* amorphous SiO₂ with 4.1 OH/nm², full inhibitor layer of p-toluidine (bound by toluidine + OH* → C7H8N* + H2O), 1.45 nm² cell, 3.4 molecules per nm²: r2SCAN+rVV10 (remark: one patch of a glass that a learned potential made; the full layer is unfavourable at 200 °C and 100 Pa; the slab has a lower form; this layer may not form) average length of the N–Si bonds anchoring the molecules to the surface 1.70 Å, average total Bader charge of the largest chemisorbed fragment of a molecule -0.78 e, Δμz of the cell relative to the uninhibited surface, with z along the outward normal and positive meaning positive end outward 0.56 e Å
* the gas-phase dissociative ionization e⁻ + VH4 → VH3 + H⁺ + 2 e⁻: ωB97M-V//ωB97X-D3(BJ) (remark: not checked against measurements) thermodynamic threshold energy at 0 K 15.07 eV
* Al at the coincidence interface of Cu(111) with Al-terminated wurtzite AlN(0001), one solute atom per 0.72 nm², matched at 13:9 surface cells, rotated by 13.9°, AlN strained by -2.2% and -2.2%: RPBE (remark: not checked against measurements; an idealized interface, with no sites tried inside the AlN) E_seg,min (from a bulk Cu substitutional site, negative if bound) 0.00 eV
* single Sb atom on free-standing monolayer 1H-MoS₂ with one S of the top layer substituted by O, where it lands from above: r2SCAN+rVV10 QTAIM charge of Sb 0.17 e, local magnetic moment on the Sb atom from Hirshfeld partitioning 2.56 μ_B, net spin moment 3 μ_B, d_min(Sb–O) 2.89 Å
* RhBi₂ [P2₁/c, no. 14], r2SCAN structure, axes b < a < c: LAK + Boltzmann transport with a constant mean free path (remark: the same calculation in r2SCAN missed its lab check; so anisotropic that a polycrystal's value can lie far from the mean) Hall carrier density at 295 K from the absolute value of the average Hall coefficient 0.507 ×10²² cm⁻³, 295 K Hall mobility per nm of MFP 1.84 cm2/V·s
* Si(001)-(2×1):H surface, band of the symmetric B-H stretch of BH2 bonded to two Ge (one mode per cell) at the reacting site after the step BH3(g) + H* → BH2* + H2(g) (at a surface Ge atom next to Ge), 2.4 nm² cell: rev-vdW-DF2 (remark: the product may have lower forms) harmonic frequency 2447 cm-1
* Cl-covered Ge(111), reaction SiH2Cl2(g) + Cl* → H* + SiHCl3(g) (exchange with a surface group; the two bonds swap partners) at a surface Ge atom, 1.25 nm² cell: r2SCAN+rVV10 interatomic distance of the newly created H-Ge bond in the reaction product 1.53 Å
* wurtzite GaN [P63mc], interstitial N, charge -1: r2SCAN (remark: such values missed their lab check) initial-state N 1s core-level binding energy shift relative to the pristine crystal for an atom 0.0 Å from the defect center -1.20 eV, initial-state N 1s core-level binding energy shift relative to the pristine crystal for an atom 1.4 Å from the defect center -1.46 eV, mean initial-state N 1s binding energy shift of 2 atoms at 2.7 Å from the defect centre, relative to the pristine crystal -0.81 eV, mean initial-state N 1s binding energy shift of 3 atoms at 3.0 Å from the defect centre, relative to the pristine crystal -0.43 eV, mean initial-state N 1s binding energy shift of 2 atoms at 3.3 Å from the defect centre, relative to the pristine crystal -0.21 eV, initial-state N 1s core-level binding energy shift relative to the pristine crystal for an atom 3.7 Å from the defect center -0.36 eV
* amorphous In-Ga-O with In:Ga = 3:1, O atom (bonded to 3 In; 3.22 Å from the defect) at interstitial H (charge -1; as H on metal; nearest metals In at 1.9 Å, In at 2.0 Å, In at 3.2 Å, In at 3.4 Å and In at 3.5 Å): HSE06 on r2SCAN geometries (remark: such values missed their lab check; a learned potential made the glass; usually not the lowest form at this charge) ¹⁷O quadrupole coupling C_Q (eQV_zz/h) 5.39 MHz
* the (31-43) twin boundary in WC-type TaN: r2SCAN (remark: not checked against measurements; a lower structure may exist) W_sep referenced to bulk-cut surfaces after relaxation 3.35 J/m^2
* bare amorphous InGaZnO4, surface Zn atom (bonded to 3 O, and to F of the adsorbate; 1.8 Å below the adsorbate-free surface's top heavy atom) beside intact adsorbed ClF3, coverage 0.86 per nm²: PBEsol ΔSCF on r2SCAN+rVV10 geometries (remark: its lab check passed, but had no case like this; one small patch, and a learned potential made the glass; partly dissociated, with a bond stretched by over 18%; its calibration, in a metal, may not carry over; at best metastable, as a reacted form is lower) binding energy Eb of the zinc 2p3/2 level with respect to the vacuum level of the surface without adsorbates (calibrated to one measured line) 1027.49 eV
* post-reaction complex of the ligand exchange TaI₅ + AlCl₃ → TaClI₄ + AlCl₂I in the gas phase, singlet: ωB97X-D3(BJ) r(Al–I) for the bond made in the reaction 2.44 Å, Mayer bond order of the new Al–I bond made by the reaction 1.23
* gaseous CoH(CO)3, name: tricarbonylhydridocobalt: ωB97M-V//ωB97X-D3(BJ) (remark: not checked against measurements; the double hybrid and the other functionals disagree) adiabatic electron affinity EA_ad 1.56 eV, VDE of the anion 2.25 eV
* anatase modification of TiO₂, (001) film strained 50% of the way to the lattice of SrVO3, space group I41/amd: LDA (remark: not checked against measurements) strain energy E_strain relative to the zero-stress cell 1.3 meV per formula unit, mean in-plane stress (positive for tension) 1.4 GPa, biaxial epitaxial strain η (negative = compressive, positive = tensile) 0.45 %
* elementary step CH₃C(C)CHC(C)CH* + O* → CH₃C(C)CHC(C)C* + OH* on Ru(0001): harmonic transition-state theory on rev-vdW-DF2 (remark: this method missed its lab check on barriers) log10 of the forward rate constant in s⁻¹ at 200 °C, per site at unit coverages -3.8, log10 of the forward rate constant in s⁻¹ at 300 °C, per site at unit coverages -0.8, log10 of the forward rate constant in s⁻¹ at 400 °C, per site at unit coverages 1.3, base-10 logarithm of the per-site reverse rate constant in s⁻¹ at 300 °C and unit coverages 5.0
* the reaction CCHCHCHC* → CHCHCHC* + C* on Si-terminated C49-TiSi2(021) (axes a < c < b): r2SCAN+rVV10//rev-vdW-DF2 (remark: not checked against measurements) reaction energy with each species adsorbed separately -0.24 eV
* Al-terminated θ-CuAl2(001) with 16.0 O atoms per nm², deposited at random and annealed, mean of 2 samples, 144 Å² surface cell: r2SCAN average Al–O bond length between deposited atoms and the substrate 1.82 Å, average Cu–O bond length between deposited atoms and the substrate 2.01 Å
* beta-moly disilicide [P6₂22, no. 180], sodium at an interstitial site: r2SCAN (remark: the guest may have taken a host atom's site; this charge state isn't settled) closest sodium–silicon distance, charge state -1 2.31 Å
* amorphous HfO₂ with 6.7 OH/nm², reaction Hf(NMe2)4 → HfC8H24N4(H)* (in which the surface's O-H bond parts, with what it took from the surface in brackets; Hf(NMe2)4 = tetrakis(dimethylamido)hafnium) at a full inhibitor layer of (diethylamino)trimethylsilane (bound by SiMe3(NEt2) + H* → SiC3H9* + C4H11N; 2.5 per nm²), 1.19 nm² cell, gas at 10 Pa: transition-state theory on r2SCAN+rVV10 (remark: not checked against measurements; one patch of a glass that a learned potential made; with estimated vibrations) Arrhenius Ea of the reaction from the adsorbed state at 250 °C 0.25 eV, log10 of the pre-exponential factor for the reaction from the adsorbed state in s⁻¹ at 250 °C 11.0, log10(k/s⁻¹) from the adsorbed state at 250 °C 8.6, base-10 logarithm of the per-site forward rate in s⁻¹ at 250 °C, assuming no reverse reaction -2.1
* cleavage of the Si–Si bond in the Si cluster model Si(OH)F₂-SiH₃ by aqueous F⁻, 3 further explicit waters, etchant at 1 mol/L, an alternative to the lowest path found, associative path: PBE0-D3(BJ)/SMD//B3LYP-D4 (remark: this method missed its lab check) largest free energy barrier at 25 °C measured from the reactants or any preceding minimum 72.9 kJ/mol
* CH₃N(C)CH₂(ads) → CH₂N(C)CH₂(ads) + H(ads) on Ni-terminated δ-Ni₂Si(100) (axes b < a < c): optB88-vdW//rev-vdW-DF2 (remark: not checked against measurements) reaction energy with each species adsorbed separately 0.43 eV
* HfSiTe (hafnium silicon telluride) [P4/nmm, no. 129], r2SCAN structure: r2SCAN + Boltzmann transport with a constant mean free path (remark: this method missed its lab check; without dispersion, so weakly bound layers or chains may lie too far apart; so anisotropic that a polycrystal's value can lie far from the mean) Hall carrier density at 295 K from the absolute value of the average Hall coefficient 1.00 ×10²² cm⁻³, 295 K Hall mobility per nm of MFP 2.20 cm2/V·s
* single gas-phase pair of neutral Si and Se atoms, lowest electronic state found, relative to the separate atoms: scalar-relativistic Hartree-Fock (remark: not checked against measurements) interatomic potential at 0.2 Å 9034.9 eV, interatomic potential at 0.25 Å 5646.3 eV, interatomic potential at 0.3 Å 3668.9 eV, interatomic potential at 0.35 Å 2485.8 eV, interatomic potential at 0.4 Å 1757.4 eV, interatomic potential at 0.45 Å 1291.1 eV
* free-standing 2H-WSe₂ monolayer with In at the Se site: HSE06 (remark: not checked against measurements) neutral-defect formation energy with μ_In and μ_Se from solid In and solid Se 3.29 eV
* AlN(0001) with 3/4 ML NH₂ and 1/4 ML NH₃ on the top-layer Al atoms, (1,3-cyclohexadiene)(p-cymene)ruthenium adsorbed, 1.00 nm² cell: r2SCAN+rVV10 (remark: not checked against measurements; crowded by its periodic images; the polar slab has an unscreened field) adsorption energy of the intact molecule, negative when bound -0.88 eV
* Hf₀.₅Zr₀.₅O₂ in the tetragonal P42/nmc phase with 3.12% magnesium and 3.12% tungsten substitution on the cation sublattice, stress-free, one quasi-random Hf15Zr15MgWO64 cell: r2SCAN+rVV10 (remark: this method missed its lab check; the cell is held, and may deform if free; linear only in small fields; functionals disagree widely) mean strain-clamped static permittivity, electronic plus ionic 90.2, lowest principal static dielectric constant at constant strain 18.9, intermediate principal value of the clamped static dielectric tensor 86.9, largest principal static dielectric constant at fixed strain 164.7
* Cu(111): cyclo[CH₂CH₂CH₂CH₂CHCH]* → cyclo[CH₂CH₂CH₂CHCHCH]* + H*: RPBE//rev-vdW-DF2 (remark: the reactant is unbound in this method, so this means little) activation barrier relative to the adsorbed reactant 1.45 eV
* Zn-site-doped ZnO (P63mc, [Y]/([Y]+[Zn]) = 6.25%, N_Y = 2.6×10²¹ cm⁻³), periodic array of neutral dopants, at the undoped r2SCAN lattice, no spin-orbit coupling: HSE06 on r2SCAN geometries (remark: not checked against measurements) Fermi energy measured from the bottom of the conduction band 1.802 eV
* polar orthorhombic ZrO₂ containing Ce on 12.5% of the cation sites in a planar arrangement, adjacent cation planes normal to the b axis being filled in turn, stress-free, Zr28Ce4O64 cell, uniform polarization reversal with oxygen crossing the cation planes, through Pbcm: HSE06 on r2SCAN+rVV10 geometries (remark: not checked against measurements) ferroelectric switching barrier 164.0 meV per formula unit
* polar orthorhombic (Pca21) Hf0.5Zr0.5O2 with La on 6.25% of the cation sites, Ge on 3.12% of the cation sites and compensating vacancies on 1.56% of the O sites, stress-free, one quasi-random Zr15Hf14La2GeO63 cell: HSE06 mean strain-clamped static permittivity, electronic plus ionic 24.1, clamped static relative permittivity along a (long axis) 20.1, strain-clamped static dielectric constant εbb 26.0, ε33^S (static, polar axis c) 26.1
* amorphous Ga2O3, O atom (bonded to 3 Ga; 2.88 Å from the defect) at an O vacancy holding one H (charge +1; as H on metal; the missing O was bonded to 3 Ga; nearest metals Ga at 1.8 Å, Ga at 2.0 Å, Ga at 2.3 Å, Ga at 3.1 Å and Ga at 3.2 Å): HSE06 on r2SCAN geometries (remark: such values missed their lab check; a learned potential made the glass) ¹⁷O quadrupole coupling C_Q (eQV_zz/h) 5.11 MHz
* Au₂TiAl [Fm3̄m, no. 225]: TASK (remark: not checked against measurements; the lattice has imaginary phonons at 295 K in one or more functionals) ρ₀ × λ, isotropic constant electron mean free path 13.5 ×10⁻¹⁶ Ω m²